First-principles data

compound & case & functional & remark & result \\
\hline
α-cristobalite SiO2(101) with 4.9 single silanols per nm² & etch step (*O)3SiF + H2(g) → (*O)2SiHF + *OH (H2 breaking the Si-O back bond), 1.63 nm² cell & HSE06-D3(BJ)//r2SCAN+rVV10 with a CCSD(T) cluster correction & r2SCAN+rVV10 missed its lab check on barriers & E$_{a}$ (from the adsorbed state) 2.80 eV; transition state energy E$_{TS}$ referenced to the free reactants 2.73 eV; activation energy of the reverse reaction 1.23 eV \\
a-Al$_{2}$O$_{3}$ with a surface OH coverage of 7.2 per nm² & reaction BuNH2 → C4H10N* + H* (by N-H scission; BuNH2 = butylamine), slab cell with a surface area of 1.11 nm² & HSE06-D3(BJ)//r2SCAN+rVV10 & r2SCAN+rVV10 missed its lab check on barriers; one patch of a glass that a learned potential made; the slab has a lower form & activation barrier relative to the adsorbed state 1.43 eV; ΔE$_{TS}$ (vs. separated reactants) -0.25 eV \\
Si(100)-2×1 with the dangling bond of every dimer atom saturated by one H & etch step (*Si)2(*SiH)SiH + HCl(g) → (*Si)2SiHCl + *SiH2 (HCl breaking the Si-Si dimer bond; doped with P; P in place of a subsurface Si, two bonds from the site), 1.18 nm² slab model & r2SCAN+rVV10 & this method missed its lab check on barriers; a state is metallic, and so sensitive to the k-mesh; for very heavy doping, and the dopant's effect is uncertain by about 0.1 eV & E$_{a}$ (from the adsorbed state) 1.25 eV; transition state energy E$_{TS}$ referenced to the free reactants 1.10 eV; activation energy of the reverse reaction 1.88 eV; overall reaction barrier, taken as the greatest climb from any state to one after it 1.25 eV \\
Si(001) 2×1 surface with the first layer replaced by Ge, without co-adsorbates & reaction SiHCl2* → SiHCl* + Cl* (decomposition of an adsorbed fragment; the group's Cl moves to a surface Ge atom that is three or more bonds from its site, and its Si atom bonds to a surface Ge atom that is two bonds from its site) at the two atoms of one dimer (Ge-SiHCl2 and Ge-H), lateral cell area of 2.36 nm² & RPBE//r2SCAN+rVV10 & r2SCAN+rVV10 missed its lab check on barriers; a state with two lone dangling bonds may have a lower, spin-polarized form & energy barrier 1.10 eV; reverse reaction barrier 0.42 eV \\
Ru(0001) with a (2×2) overlayer of 0.25 ML O in hcp hollow sites & reaction aniline → NHPh* + H* (by N-H scission, with the H going to the surface's O), slab cell with a surface area of 1.01 nm² & rev-vdW-DF2//r2SCAN+rVV10 & r2SCAN+rVV10 missed its lab check on barriers; the saddle may be that of another motion & activation barrier relative to the adsorbed state 0.91 eV; ΔE$_{TS}$ (vs. separated reactants) -0.64 eV \\
clean TiN(100) & reaction [C2F3O2]* + Ru(tmm)(CO)3 → [C2F3O2]Ru(tmm)(CO)2* + CO (Ru(tmm)(CO)3 = tricarbonyl(trimethylenemethane)ruthenium) at a full inhibitor layer of CF3COOH (bound by CF3COOH → C2O2F3* + ½ H2; 5.6 per nm²), slab cell with a surface area of 1.78 nm² & rev-vdW-DF2//r2SCAN+rVV10 & not checked against measurements; from a constrained structure, not a true saddle; its electronic state is in doubt & activation barrier relative to the adsorbed state 8.20 eV \\
a-HfO$_{2}$ with a surface OH coverage of 6.7 per nm² & reaction BCl3 → BCl2* + Cl*, slab cell with a surface area of 1.19 nm² & ωB97M-V//r2SCAN+rVV10 & r2SCAN+rVV10 missed its lab check on barriers; includes a surface proton's move; one patch of a glass that a learned potential made; other bonds change too & activation barrier relative to the adsorbed state 0.13 eV \\
clean copper (111) surface & reaction phenol → C6H5O* + H* (by C-H scission), slab cell with a surface area of 0.88 nm² & optB88-vdW//r2SCAN+rVV10 & r2SCAN+rVV10 missed its lab check on barriers & activation barrier relative to the adsorbed state 1.61 eV; ΔE$_{TS}$ (vs. separated reactants) 0.86 eV \\